First-principles data

At the r²SCAN shifted to the HSE06 gap + SOC level, orthorhombic Bi$_{2}$K$_{8}$Te (Immm, No. 71) shows a theoretical offset of the absorption onset above the band gap of 0.23 eV, a direct-transition absorption onset at α = 10 × 10⁴ cm⁻¹ of 1.72 eV, a direct-transition absorption coefficient α(589 nm) of 22 per μm and a maximum theoretical PV efficiency for a 0.5-micrometer-thick absorber (direct absorption only) of 10.0 %. According to DFT-r2SCAN, triclinic Nb$_{4}$Li$_{3}$O$_{12}$ (P1, No. 1) has a bulk-to-shear modulus ratio of 1.64, a v$_{l}$ of 6.25 km/s, a sound velocity v$_{T}$ (shear mode) of 3.63 km/s, a Debye-averaged speed of sound of 4.02 km/s, a θ$_{D}$ of 533 K and a minimum lattice thermal conductivity κ$_{min}$ of 1.5 W m⁻¹ K⁻¹. According to DFT-r2SCAN, CrMnNi4Sn2 (R-3m) has a plasma energy ħω_p of 4.62 eV, a root-mean-square Fermi velocity of 4.45 ×10⁵ m/s, a ρ$_{0}$ × λ of 11.4 ×10⁻¹⁶ Ω m², an ω$_{p}$,min of 4.01 eV, a highest plasma frequency ω$_{p}$ in any direction of 4.89 eV and a figure of merit ρλ along the optimal transport axis of 10.3 ×10⁻¹⁶ Ω m². At the DFT-r2SCAN level, hexagonal In$_{4}$Pd$_{2}$Y$_{3}$ (P$\bar{6}$, No. 174) shows a λ at the reflectance dip of 440 nm and a dip reflectance of 49 %. At the DFT-r2SCAN level, monoclinic Cu$_{2}$C$_{5}$NH$_{4}$SBr (Pc, No. 7) shows an energy above hull (E$_{hull}$) of 233 meV per atom, a cohesive energy (E$_{coh}$) of 4.65 eV per atom and a mass per unit volume of 2.90 g/cm³. According to r²SCAN+rVV10, monoclinic TbCsGeS$_{4}$ (P2$_{1}$, No. 4) has a volume of 27.2 A^3/atom. According to r²SCAN+rVV10, AgPbZnCl5 (C2/c) has a theoretical bandgap of 3.90 eV. According to r²SCAN+rVV10, cubic BiAgCaSr (F$\bar{4}$3m, No. 216) has a first-order pressure coefficient of the electronic gap of -43.0 meV/GPa, a theoretical derivative of the band gap with respect to ln V of 1.67 eV, a theoretical derivative of the smallest direct gap with respect to ln V of -0.25 eV and an inverse volume compressibility of 39.0 GPa. At the DFT-r2SCAN level, tetragonal ordered SrRh$_{2}$Sb$_{1.5}$As$_{0.5}$ (P$\bar{4}$m2, No. 115) shows a ΔH$_{f}$ of -0.79 eV per atom. According to DFT-r2SCAN, the 99Ru Mössbauer spectrum of tetragonal Ru$_{2}$Ta$_{2}$Y (I4/mmm, No. 139) has a Ru Mössbauer shift δ (w.r.t. Ru metal) of 0.42 mm/s, an e²qQ for Ru of -0.59 mm/s, a V$_{zz}$ at the Ru nucleus of -7.63 ×10²¹ V/m² and a quadrupole asymmetry parameter for ruthenium of 0.00. At the r²SCAN+U+rVV10 level, tetragonal MnTl$_{4}$Br$_{6}$ (P4/mnc, No. 128) shows a size of the spin moment per manganese atom with spin-orbit interaction included of 4.53 Bohr magnetons. According to DFT-r2SCAN, CoB (I41/amd) has an unscreened free-electron (Drude) plasma energy of 3.16 eV, a minimum unscreened plasma energy over polarizations of 2.17 eV, a solar absorptivity of the opaque material of 44 %, a fraction of daylight transmitted by a 10-nm-thick film of 18 %, a width of the energy range where the principal components of Re ε differ in sign of 0.00 eV and an average interband ε₂ between 800 and 2500 nm of 30. According to DFT-r2SCAN, cubic Sn$_{3}$MgBa$_{4}$O$_{12}$ (Im$\bar{3}$m, No. 229) has a real part of the relative permittivity at 633 nm of 2.1 and an imaginary part of the dielectric function at 633 nm of 0.30. According to DFT-r2SCAN, hexagonal SnGa$_{5}$Mg$_{5}$ (P$\bar{6}$m2, No. 187) has a reflectance at 450 nm of 79 %, a reflectance at 550 nm of 80 %, a reflectance at 633 nm of 81 % and a reflectance at 650 nm of 81 %. According to DFT-r2SCAN, K2AuTeO6 (C2/m) has a size of the spin moment per oxygen atom with spin-orbit interaction included of 0.13 Bohr magnetons and a total spin moment M$_{spin}$ with spin–orbit coupling (SOC) of 0.97 μB per formula unit. At the DFT-r2SCAN level, orthorhombic AlCuHf (Imma, No. 74) shows a volume of 15.8 A^3/atom.